Simulation summary

r2SCAN gives the (10-10) surface of hexagonal CoNiGe in P-62m, #189 (11.4 Å thick film) a theoretical electronic band gap of 0.00 eV.
PBEsol predicts that the (101) surface of tetragonal CrCo5Al4 in P4/mmm, #123 (11.1 Å thick film) has an average nearest-neighbour interatomic distance of 2.394 Å, a separation of the film's two opposite outermost atomic planes of 10.37 Å and a shortest interatomic distance d_min of 2.252 Å.
HSE06 gives the (11-20) surface of rhombohedral ZnIn4P4S in R3m, #160 (6.2 Å thick film) a theoretical electronic band gap of 1.34 eV.
PBEsol predicts that orthorhombic Pt3AgCu2Al2 in Pmmm, #47 has a DOS within ~0.4 eV of EF of 0.250 states/eV per atom.
r2SCAN predicts that Ge substituting for Ga (next to 1 In and 3 S) in a sheet of In2Ga2S3Se (25% Ge) has a separation of the outermost nuclei along the surface normal of 4.995 Å, an average nearest-neighbor distance at the 4-coordinate dopant site of 2.506 Å and a ΔA_atom/A_atom of 2.060 %.
PBEsol gives Pb substituting for Ga in In3GaN4 in P-4m2 (1 in 8) (remark: doubtful) a substitution energy E_sub of 2.58 eV.
PBEsol0 gives a Pb atom occupying a Sn lattice site (Pb(Sn)) in orthorhombic ordered Sn0.2Si0.8 in Imm2, #44 (1/10 substitution) (remark: doubtful) a theoretical maximum gap around the Fermi energy of 1.024 eV and a theoretical HOMO-LUMO energy gap ΔEHL of 1.024 eV.
PBEsol gives orthorhombic Ti2NbSn in Ama2, #40 a DOS within ~0.2 eV of EF of 1.573 states/eV per atom, a polycrystalline shear modulus in the Voigt-Reuss-Hill approximation of 34.38 GPa, a Young's modulus E in the Hill approximation of 95.30 GPa, a ν_VRH of 0.386, a longitudinal wave velocity of the polycrystalline aggregate of 5.061 km/s and a transverse elastic wave velocity in the polycrystal of 2.179 km/s.
HSEsol gives the (100) surface of monoclinic Nb4Au in C2/m, #12 (20.2 Å thick film) a DOS within ~0.2 eV of EF of 0.834 states/eV per atom.
HSE12 predicts that the (101) surface of tetragonal Ca3Ga2O6 in I4/mmm, #139 (11.1 Å thick film) has an electron affinity of 2.56 eV.
LAK predicts that the (010) surface of orthorhombic CoPTe in Pca21, #29 (5.8 Å thick film) has a valence band maximum below the vacuum level of 5.14 eV.
HSE06 predicts that the (110) surface of tetragonal SrH4N2 in I41/amd, #141 (7.7 Å thick film) has a separation of the film's two opposite outermost atomic planes of 7.668 Å and a shortest interatomic distance d_min of 1.018 Å.
PBEsol gives TaNb2Rh3 in P4/mmm a DOS within ~0.4 eV of EF of 0.794 states/eV per atom.
TM predicts that a neutral Cu vacancy (V(Cu)) in hexagonal HfCu2Al in P63/mmc, #194 (32-site supercell) has a DOS within ~0.4 eV of EF of 0.410 states/eV per atom.
HSE06 predicts that the (110) surface of rocksalt americium phosphide (10.0 Å thick film) has a theoretical electronic band gap of 0.00 eV.
HSE06 predicts that a neutral B interstitial (B(i)) in r-boron nitride (50-site supercell) has a theoretical HOMO-LUMO energy gap ΔEHL of 1.634 eV, a total magnetization of the cell of 1 μ_B and a maximum local spin moment of 0.241 μ_B.
BEEF-vdW predicts that Hf3Zr3AlBi2 in P-62m has a DOS within ~0.4 eV of EF of 0.456 states/eV per atom.
r2SCAN gives Rh substituting for Co (next to 8 Co, 2 Ta and 2 Ti) in Ti2TaCo7Pt2 in P2/m (1 in 14) a lattice parameter along the a axis of 5.229 Å, a lattice parameter b of 3.644 Å, a unit-cell edge length c of 8.215 Å, an average nearest-neighbor distance at the 12-coordinate dopant site of 2.589 Å and a volume change per atom of 1.369 %.
optB88-vdW predicts that neutral antisite Y on the Ca sublattice (Y(Ca)) in rhombohedral CaY2Al9 in R-3m, #166 (48 atoms per supercell, pure elements as reference) (remark: doubtful: it includes the strain energy of another functional's geometry) has a formation enthalpy of -0.21 eV.
r2SCAN+D4 gives a two-dimensional (2D) nanosheet of monoclinic BiIn2SbTe6 in Pm, #6 (1 ML) a cleaving energy of 0.25 J/m^2.
PBEsol gives a Cu atom occupying a Pd lattice site (Cu(Pd)) (6-fold site) in orthorhombic MgPd3O6 in Cmmm, #65 (1/12 substitution) (remark: doubtful: the moment doesn't fit the electron count, so bands are partly filled on this k-mesh) a total magnetization of the cell of 1.257 μ_B and a maximum local spin moment of 0.611 μ_B.
rVV10 predicts that neutral antisite Li on the Mn sublattice (Li(Mn)) in trigonal LiZrMn2Se6 in P-3m1, #164 (30-site supercell) has a DOS within ~0.4 eV of EF of 0.457 states/eV per atom, a spin polarization ratio near the Fermi energy of 2.67 %, a total magnetization of the cell of 13.96 μ_B and a maximum local spin moment of 3.007 μ_B.
rVV10 gives a neutral Ti-on-Mn antisite in Ti2MnTe6 in P-3m1 (36-atom cell) a DOS within ~0.4 eV of EF of 0.594 states/eV per atom, a spin polarization ratio near the Fermi energy of 1.26 %, a total magnetization of the cell of 8.801 μ_B and a maximum local spin moment of 3.049 μ_B.
PBEsol gives a sheet of Mo2Te3Se (remark: doubtful) a valence band maximum below the vacuum level of 4.87 eV.
BEEF-vdW gives tetragonal ordered Ba0.25Sr0.75S in P4/mmm, #123 (remark: doubtful) an electron effective mass of 0.46 m₀.
HSE06 predicts that a Bi atom occupying a Ta lattice site (Bi(Ta)) (site 2 of 2) in tetragonal Ta3W4Mo in P4/mmm, #123 (1/12 substitution) has a substitution energy E_sub of 3.44 eV.
PBEsol predicts that rhombohedral ordered AgSn0.5Ge0.5Br3 in R3, #146 has a lattice parameter along the a axis of 7.156 Å and a unit-cell edge length c of 19.50 Å.
MS-B86bl predicts that a neutral Nb vacancy (site 1 of 2) in ZrNb2N3 in R32 (48-atom cell) has a DOS within ~0.4 eV of EF of 0.354 states/eV per atom.
PBEsol gives the (11-20) surface of RuCo2Ag in P3m1 (3.9 Å film) an E_vac − EF of 4.42 eV.
HLE16 gives Bi substituting for Te in NaInSeTe in Cc (1 in 8) a total magnetization of the cell of 0.996 μ_B and a maximum local spin moment of 0.500 μ_B.
PBEsol0+SOC gives a S atom occupying an O lattice site (S(O)) (site 3 of 3) in orthorhombic tantala (Ta2O5) in Cmmm, #65 (1/30 substitution) a theoretical maximum gap around the Fermi energy of 3.406 eV and a theoretical HOMO-LUMO energy gap ΔEHL of 3.406 eV. When undoped Ta2O5 (phase not stated) is measured, the band gap is 4.2 eV (300 K).
rVV10 gives a neutral Ge-on-Te antisite (site 2 of 7) in ScGeSb3Te7 in P3m1 (36-atom cell, from the pure elements) a formation enthalpy of 1.30 eV.